Crystal, Symmetry, System, Method, HSE06 exfoliation energy without dispersion correction [meV/Å²]
GeSeS, C2/c, "scheme: MBD-FI, parts: layers", HSE06 without dispersion (on r2SCAN+D4's structures), -0.7